Simulation summary

crystal, symmetry, method, remark, energy of mixing from PtCu3Al4 and PtCo3Al4 in the Im-3m structure [meV/atom]
Al₄CuCo₂Pt, "I4/mmm, No. 139", PBEsol, doubtful: the cell and its end members may not have kept one structure, 3.484